Calculated properties

At the RPBE level, the (110) surface of Heusler Co2TiSn in Fm-3m (remark: on (110), nearest to Co and Ti) shows a RPBE activation energy for NH$_3$ dissociation from the gas phase of 0.14 eV, a ΔE‡(NH$_3$* dissociation, RPBE) of 0.90 eV and a RPBE transition-state energy for NH$_3$ dissociation of 0.14 eV.

According to r²SCAN, a Ba$_4$Ca$_8$F$_3$H$_{21}$(11$\bar{2}$1) slab in #150 (remark: perhaps lowered by a distortion) has a surface energy γ of 0.57 J/m^2.

According to r²SCAN, Cd2TiGeO6 in P21/c has a mass density of 6.90 g/cm^3, a formation energy with respect to competing phases of 48 meV/atom and an atomization energy per atom of 4.82 eV atom⁻¹.

According to r²SCAN, CsNb$_{16}$O$_{32}$Sr$_6$ in #25 has a net spin moment of 0.00 μ_B/atom.

At the r²SCAN level, Ni4Ga2Ge5 in R-3m shows a net spin moment of 0.00 μ_B/atom.

According to r²SCAN, Cu$_4$La$_4$O$_4$S$_3$Se in #99 has a net spin moment of 0.00 μ_B/atom.

According to r²SCAN+D4, a S$_6$Sc$_2$Ta(111) slab in #12 has a surface energy γ of 0.26 J/m^2.

According to r²SCAN+rVV10, La$_2$O$_2$Sn in #139 has a mass density of 6.03 g/cm^3, a formation energy with respect to competing phases of 5 meV/atom, an atomization energy per atom of 6.30 eV atom⁻¹ and a total density of states (TDOS) at E$_F$ of 0.32 per eV per atom.

According to r²SCAN, a Ge$_3$TiZr$_4$(101) slab in #140 has a work function of 3.62 eV.

According to r²SCAN+rVV10, CuAlSe$_2$ (copper aluminum diselenide) in #26 has a mass density of 4.83 g/cm^3, a formation energy with respect to competing phases of 12 meV/atom and an atomization energy per atom of 4.04 eV atom⁻¹. In the lab, CuAlSe2 (chalcopyrite, I-42d) shows a density of 4.69 g/cm³ (298 K).

At the HSE level, K$_2$SnO$_3$ (potassium stannate) in #62 shows a theoretical minimum direct band gap of 3.94 eV and a theoretical band gap with SOC of 3.94 eV.

At the r²SCAN level, Ta2SiC3 in R3m shows a ΔH$_f$ of -0.23 eV atom⁻¹.